We ran DFT (PBE) on Rb<sub>2</sub>SnBr<sub>3</sub>I<sub>3</sub> (space group Fmm2, #42) (on the lattice of Cs2SnBr3I3) and found that its mean distance from the Rb site to its 12 nearest neighbours is 4.139 Å.